α-Al2O3 (space group R-3c), C on O's site next to a vacancy of O, charge 0
functional: r²SCAN
average Bader charge of 2 Al atoms 1.7 Å from the defect center: 2.42 e
net atomic charge from Bader analysis for one Al atom 2.2 Å from the center of the defect: 2.44 e
net atomic charge from Bader analysis for one O atom 2.4 Å from the center of the defect: -1.68 e
net atomic charge from Bader analysis for one Al atom 2.4 Å from the center of the defect: 2.46 e
average Bader charge of 2 O atoms 2.5 Å from the defect center: -1.70 e
net atomic charge from Bader analysis for one O atom 2.7 Å from the center of the defect: -1.69 e

AlN, point defect C_i, charge -2, atom: Al with 1 C at 1.80 Å and 3 N at 1.89 to 1.92 Å, 1.8 Å from the defect
functional: r²SCAN
ground-state Bader charge of Al: 2.35 e
Δq_Bader(Al) relative to the pristine bulk: -0.05 e

clean NiAl(110) surface, surface Al atom (bonded to 6 Ni and 2 Al, and to N of the adsorbate; 0.2 Å above the adsorbate-free surface's top heavy atom) beside intact adsorbed aniline, at a coverage of 1.08/nm²
functional: r2SCAN on r2SCAN+rVV10 geometries
ground-state Bader charge of Al: 1.72 e
Bader charge on core-ionised Al, counting the hole's positive charge: 0.26 e